{"formula": "anatase TiO2", "sg": "I41/amd", "xc": "rigid-ion Morse (force field)", "total energy with respect to the Pbca structure [meV per atom]": 6.17}
{"formula": "anatase HfO2", "sg": "I41/amd", "xc": "PBEsol", "total energy with respect to the Pbca structure [meV per atom]": 30.22}